Calculated properties

[PET-OMAD-S (machine-learned potential)] Ga₆N₃PAs₂ (P31m, no. 157): bulk modulus K = 98 GPa
[optB88-vdW] VTaNbIr (F-43m): V/N = 15.8 Å³/atom
[r2SCAN] MgZn₆Se₅Te₂ (R3m, no. 160): V/N = 24.9 Å³/atom
[vdW-DF-cx] Sc2NiAg (P4/mmm): electronic DOS in a window of about ±0.2 eV centered on the Fermi energy = 0.786 states/eV per atom, Fermi velocity averaged over the Fermi surface = 4.306 10⁵ m/s
[HISS+SOC] Sn₆S₂Se₃Te (C2/m, no. 12), on the lattice of Pb6S2Se3Te: calculated band gap = 0.00 eV
[optB88-vdW] AlAsSiSe (P3m1, no. 156), +2% uniaxial strain along [11-20]: V/N = 24.7 Å³/atom
[LAK] Fr2RbBiH2F4 (I4/mmm) (remark: doubtful: it includes the strain energy of another functional's geometry): heat of formation = -1.92 eV per atom
[r2SCAN] CaB2HfO6 (R-3c): orientationally averaged effective hole mass (harmonic average) = 2.118 m_e
[N12] TiWCrC3 (P3m1), on the lattice of TiWTaC3: magnetic moment = 0.31 μB/atom
[SevenNet-l3i5 (machine-learned potential)] BaCdCu₂Zn (I-4m2, no. 119): lowest optical phonon frequency at Γ (imaginary shown as negative) = 71.40 cm^-1
[r2SCAN+SOC] Cs4ZnSb2 (R-3m): V/N = 53.4 Å³/atom
[AM05] FePb (Cmmm, no. 65): electronic DOS in a window of about ±0.4 eV centered on the Fermi energy = 0.845 states/eV per atom, DOS spin polarization near EF = -36.60 %, largest single-site spin moment (m_max) = 2.455 μ_B